DFT results

V on Ga's site in ZnInGaO4 (R3m) (ordered model, charge +2, no free-carrier scattering, 1e20 defects/cm³) was studied in PBEsol (partly with r2SCAN force constants) + T-matrix and Boltzmann transport (remark: the same calculation in r2SCAN missed its lab check on dopants that give free carriers; the defect's scattering is probably a little low; the real, disordered material conducts heat much less well), where its mean phonon-defect scattering rate τ⁻¹ at a frequency of 0.5 THz equals 0.011 ns⁻¹.

The point defect Ag(Zn) in wurtzite zinc oxide (P63mc, hexagonal) (net charge -1 per defect, number density 1 x 10^20/cm^3, scattering by free charge carriers excluded) was studied in PBEsol (partly with r2SCAN force constants) + T-matrix and Boltzmann transport (remark: the same calculation in r2SCAN missed its lab check on dopants that give free carriers; the defect's scattering is probably a little low; the longest shear waves are probably too slow; rough, as an atom is too loosely held to be harmonic), where its mean phonon-defect scattering rate τ⁻¹ at a frequency of 0.5 THz equals 0.26 ns⁻¹ and its mean phonon-defect scattering rate τ⁻¹ at a frequency of 1 THz equals 140 ns⁻¹.

The point defect O(i) in wurtzite indium nitride (P63mc, hexagonal) (charge state +1, 1 unpaired electron, free-carrier scattering neglected, defect concentration 1 × 10²⁰ cm⁻³) was studied in HSE06 (partly with r2SCAN force constants) + T-matrix and Boltzmann transport (remark: the same calculation in r2SCAN missed its lab check on dopants that give free carriers; the defect's scattering is probably a little low; leaves out scattering by the defect's spin or reorientation; from a small supercell, whose images affect the defect strongly; rough, as an atom is too loosely held to be harmonic), where its mean phonon-defect scattering rate τ⁻¹ at a frequency of 0.5 THz equals 0.013 ns⁻¹, its mean phonon-defect scattering rate τ⁻¹ at a frequency of 1 THz equals 0.32 ns⁻¹, its mean phonon-defect scattering rate τ⁻¹ at a frequency of 1.5 THz equals 3.3 ns⁻¹, its mean phonon-defect scattering rate τ⁻¹ at a frequency of 2 THz equals 33 ns⁻¹, its mean phonon-defect scattering rate τ⁻¹ at a frequency of 3 THz equals 58 ns⁻¹ and its mean phonon-defect scattering rate τ⁻¹ at a frequency of 4 THz equals 39 ns⁻¹.

Co on In's site in bixbyite In2O3 (Ia-3) (S6-symmetric In site, charge +1, 1 unpaired electron, no free-carrier scattering, 1e20 defects/cm³) was studied in HSE06 (partly with r2SCAN force constants) + T-matrix and Boltzmann transport (remark: the same calculation in r2SCAN missed its lab check on dopants that give free carriers; the defect's scattering is probably a little low; leaves out scattering by the defect's spin or reorientation; the change in the bonds probably reaches beyond the atoms calculated), where its mean phonon-defect scattering rate τ⁻¹ at a frequency of 0.5 THz equals 0.012 ns⁻¹, its mean phonon-defect scattering rate τ⁻¹ at a frequency of 1 THz equals 0.18 ns⁻¹, its mean phonon-defect scattering rate τ⁻¹ at a frequency of 1.5 THz equals 0.88 ns⁻¹, its mean phonon-defect scattering rate τ⁻¹ at a frequency of 2 THz equals 3.0 ns⁻¹, its mean phonon-defect scattering rate τ⁻¹ at a frequency of 3 THz equals 27 ns⁻¹ and its mean phonon-defect scattering rate τ⁻¹ at a frequency of 4 THz equals 50 ns⁻¹.